Simulation summary

amorphous InGaZnO4 of low density (4.75 g/cm³), Ga atom (neighbours O at 1.81, 1.84 and 1.92 Å; H at 1.63 Å; nearest metal Zn at 2.95 Å; 1.63 Å from the defect) at an O vacancy with one H 4.1 Å away (charge +1; as H on metal; the missing O was bonded to 2 Ga and 1 Zn; the metals nearest to the vacant site are Zn at 2.0 Å, Ga at 2.5 Å, Ga at 3.3 Å, In at 3.6 Å and In at 3.7 Å)
functional: HSE06 ΔSCF on r²SCAN geometries
remark: not checked against measurements; a learned potential made the glass; includes a lasting rearrangement of the glass; without the cell's charged background, about 0.2 eV higher per unit of positive charge
Ga 2p BE shift vs. mean Ga BE of the defect-free film: 0.49 eV

monoclinic Ga2O3, V_O-Ca_Ga pair, charge -1, on the O site with 3 Ga at 1.84 to 1.94 Å and the Ga site with 6 O at 1.94 to 2.07 Å, atom: Ga with 3 O at 1.87 to 1.91 Å and 1 Ga at 2.53 Å, 1.6 Å from the defect
functional: PBEsol ΔSCF on r²SCAN geometries
remark: such values missed their lab check, which had only other elements
Ga 2p binding energy shift with respect to the corresponding site in the pristine bulk: -0.55 eV
Ga 2p core-level binding energy shift relative to the average over Ga sites in the perfect crystal: -0.48 eV

amorphous InGaO_x (In/Ga = 3/1), Ga atom (neighbours O at 1.86, 1.93, 1.94, 1.97 and 2.01 Å; nearest metal Ga at 3.13 Å), quenched sample no. 5, free of defects
functional: LAK ΔSCF on r²SCAN geometries
remark: not checked against measurements; a learned potential made the glass
Ga 2p BE shift vs. mean Ga BE of the defect-free film: -0.36 eV

zinc-blende GaAs (#216), N_As-Cu_Ga pair, charge -2, atom: Ga with 1 N at 1.99 Å and 3 As at 2.52 Å, 2.0 Å from the defect
functional: r²SCAN ΔSCF
remark: such values missed their lab check, which had only other elements; one k-point can split like atoms by about 0.3 eV
Ga 2p core-level shift relative to the perfect crystal: -0.31 eV
initial-state contribution to the Ga 2p core-level shift relative to the perfect crystal: -0.44 eV
final-state contribution to the Ga 2p core-level shift relative to the perfect crystal: 0.13 eV

amorphous Ga-Zn oxide (Ga:Zn = 1:2), Ga atom (with a share of the trapped electrons; neighbours O at 1.94, 1.94 and 2.02 Å; nearest metal Zn at 2.43 Å; 1.6 Å from the defect) at an O vacancy holding one H (charge -1; as H on metal; the missing O was bonded to 1 Ga and 2 Zn; nearest metals Zn at 1.5 Å, Ga at 1.6 Å, Zn at 1.9 Å, Ga at 3.2 Å and Zn at 3.2 Å)
functional: HSE06 ΔSCF on r²SCAN geometries
remark: not checked against measurements; a learned potential made the glass; metals trap two of the electrons, and in HSE06 such forms are almost never as stable as charge +1; without the cell's charged background, about 0.2 eV higher per unit of positive charge
Ga 2p BE shift vs. mean Ga BE of the defect-free film: -0.67 eV

GaSb-I, V_Sb-Si_Sb pair, charge 0, atom: Ga with 1 Si at 2.39 Å and 2 Sb at 2.64 Å, 2.4 Å from the defect
functional: HSE06 ΔSCF on r²SCAN geometries
remark: such values missed their lab check, which had only other elements; one k-point can split like atoms by about 0.3 eV
Ga 2p core-level shift relative to the perfect crystal: 0.31 eV

amorphous GaZnO_x (Ga/Zn = 1/5), Ga atom (with a share of the trapped electrons; neighbours O at 1.91, 1.97 and 1.97 Å; nearest metal Zn at 2.44 Å; 1.59 Å from the defect) at an O vacancy (charge 0; the missing O was bonded to 1 Ga and 3 Zn; nearest metals Ga at 1.6 Å, Zn at 1.7 Å, Zn at 2.6 Å, Zn at 2.8 Å and Ga at 3.2 Å)
functional: LAK ΔSCF on r²SCAN geometries
remark: not checked against measurements; a learned potential made the glass
Ga 2p BE shift vs. mean Ga BE of the defect-free film: -0.35 eV

amorphous GaZnO_x (Ga/Zn = 1/1), Ga atom (neighbours O at 1.82, 1.85 and 1.86 Å; H at 1.65 Å; nearest metal Zn at 3.03 Å; 1.65 Å from the defect) at an O vacancy holding one H (charge +1; as H on metal; the missing O was bonded to 2 Ga and 1 Zn; nearest metals Zn at 1.9 Å, Ga at 2.0 Å, Ga at 3.1 Å, Zn at 3.3 Å and Zn at 3.5 Å)
functional: r²SCAN ΔSCF
remark: not checked against measurements; a learned potential made the glass; without the cell's charged background, about 0.2 eV higher per unit of positive charge
Ga 2p BE shift vs. mean Ga BE of the defect-free film: 0.09 eV